| compound | symmetry | case | functional | remark | result |
|---|---|---|---|---|---|
| ZrNi2 | Fd-3m | at 6 GPa | DFT-LDA | - | density of electronic states g(E) within roughly 0.2 eV on either side of the Fermi level 1.032 states/eV per atom |
| Sr2HfZrO6 | Amm2 | - | LAK | - | calculated smallest direct gap 4.722 eV |
| TiGe | P63/mmc | - | DFT (PBEsol) | - | atomic volume 18 A^3/atom |
| vanadium(II) fluoride | P42/mnm | +1% biaxial strain in the (001) plane | DFT (PBE) | - | electron band mass 0.55 m0 |
| KScSn2O6 | P4/mmm | - | SCAN | - | calculated smallest direct gap 2.839 eV |
| Sc3YIn2Ga3Sb9 | P31m | - | DFT (PBEsol) | - | E_form -0.3 eV per atom |
| Hf3MoN4 | Pmn21 | +0.8% uniaxial strain along [001] | DFT-LDA | - | atomic volume 11 A^3/atom |
| ordered Hf0.5Zr0.5N | P4/mmm | +1% biaxial strain in the (100) plane | vdW-DF-C09 | - | density of electronic states g(E) within roughly 0.2 eV on either side of the Fermi level 0.298 states/eV per atom; Fermi velocity averaged over the Fermi surface 10.49 10⁵ m/s |
| AuAg2In | P-6m2 | - | DFT (PBE) | - | atomic volume 20 A^3/atom |
| Ba2HfRuO6 | P4/mmm | -0.8% biaxial strain in the (001) plane | DFT (PBEsol) | not the ground state; doubtful | atomic volume 13 A^3/atom |
| ordered Mg0.5Zn0.5Te | P3m1 | - | DFT-LDA | - | E_form -0.5 eV per atom |
| RuCo | R-3m | +2.25% shear strain between [11-20] and [0001] | DFT (PBEsol) | not the ground state | mean nearest-neighbour distance 2.521 angstrom; minimum distance from Ru to its nearest neighbors 2.521 angstrom; maximum first-shell bond length around ruthenium 2.581 angstrom |
| Zn2SSe | P63mc | - | PET-MAD-S 1.6 (machine-learned potential) | - | E_form -0.9 eV per atom |
| In5AlN6 | P3m1 | - | GFN1-xTB (tight binding) | - | atomic volume 17 A^3/atom |
| CeB3C3 | R3m | +1.5% biaxial strain in the (0001) plane | r2SCAN meta-GGA | doubtful: the cells may be in different spin or electronic states, so their differences needn't come from the stated change | density of electronic states g(E) within roughly 0.2 eV on either side of the Fermi level 0.509 states/eV per atom |
| Sn3ZnO4 | Fmm2 | - | SevenNet-0+D3(BJ) (machine-learned potential) | doubtful: it relaxed to a cell whose proportions differ from the given one's by over 8% | E_form -1.3 eV per atom |
| Fe2Co4PbSi | R-3m | +0.5% biaxial strain in the (0001) plane | DFT (PBE) | - | atomic volume 13 A^3/atom |
| 3R-molybdenum disulphide | R3m | -0.5% biaxial strain in the (0001) plane | GW (G₀W₀@PBEsol) | - | calculated smallest direct gap 2.365 eV |
| AuAg3 | Pmmn | +2.4% uniaxial strain along [010] | revPBE+D3(BJ) | - | density of electronic states g(E) within roughly 0.2 eV on either side of the Fermi level 0.233 states/eV per atom |
| TiNbAlC | P-6m2 | +1% uniaxial strain along [0001] | PET-MAD-S 1.6 (machine-learned potential) | - | ΔE vs. the undeformed cell 0.827 meV per atom; uniaxial tensile stress (negative in compression) 2.026 GPa |
| NiHf2 | Fm-3m | - | DFT (PBEsol) | - | density of electronic states g(E) within roughly 0.2 eV on either side of the Fermi level 1.541 states/eV per atom |
| cubic perovskite NaMoO3 | - | - | r2SCAN meta-GGA | doubtful | density of electronic states g(E) within roughly 0.2 eV on either side of the Fermi level 0.208 states/eV per atom |
| LiMnRhO4 | Imma | -1% uniaxial strain along [100] | r2SCAN meta-GGA | - | maximum site-projected spin moment 2.883 μ_B |
| Pb6C5Ge | Pmm2 | - | PET-OMAD-S (machine-learned potential) | - | atomic volume 20 A^3/atom |